{"compound": "Br1 Dy1 H1 I1", "space_group": "R3m, no. 160", "method": "r²SCAN+rVV10", "average electron effective mass [m_e]": 0.94}
{"compound": "As1 B2 Li1 O6", "space_group": "R-3, no. 148", "method": "DFT-r2SCAN", "average electron effective mass [m_e]": 1.00}
{"compound": "FrCuCm2S4", "space_group": "Cmcm, no. 63", "method": "r²SCAN+rVV10", "average electron effective mass [m_e]": 0.74}
{"compound": "As2 K2 Mg1 Yb1", "space_group": "P-4m2, no. 115", "method": "r²SCAN+rVV10", "average electron effective mass [m_e]": 0.48}
{"compound": "Ba2AlNbO6", "space_group": "R-3m", "method": "DFT-r2SCAN", "average electron effective mass [m_e]": 1.20}
{"compound": "Ba2 Be1 P2", "space_group": "Ibam, no. 72", "method": "r²SCAN+rVV10", "average electron effective mass [m_e]": 0.37}
{"compound": "S3 Y1 Yb1", "space_group": "Cmcm, no. 63", "method": "DFT-r2SCAN", "average electron effective mass [m_e]": 6.10}
{"compound": "C20H26N4NiO8", "space_group": "P-1, no. 2", "method": "r²SCAN+rVV10", "average electron effective mass [m_e]": 7.20}
{"compound": "Bi1 Cl6 Ni1 Rb1", "space_group": "P312, no. 149", "method": "r²SCAN+U+rVV10", "average electron effective mass [m_e]": 16.00}
{"compound": "Cr3 S5 Tl1", "space_group": "C2/m, no. 12", "method": "DFT-r2SCAN", "average electron effective mass [m_e]": 2.50}
{"compound": "Er2 K3 La1 Se6", "space_group": "C2/m, no. 12", "method": "r²SCAN+rVV10", "average electron effective mass [m_e]": 0.58}
{"compound": "Ca1 S2 Sn1", "space_group": "P2_1/c, no. 14", "method": "DFT-r2SCAN", "average electron effective mass [m_e]": 0.26}